First-principles data

orthorhombic Sb2Se3 in Pnma, Er on Sb's site, on the 4c site with 6 Se neighbours at a mean 2.95 Å; r²SCAN+rVV10; d_min(Er–Se), q = +2 2.83 Å; magnitude of the Er displacement from its lattice site for defect charge +2 0.70 Å; d_min(Er–Se), q = 0 2.84 Å; magnitude of the Er displacement from its lattice site for defect charge 0 0.36 Å; d_min(Er–Se), q = -2 2.80 Å; magnitude of the Er displacement from its lattice site for defect charge -2 0.33 Å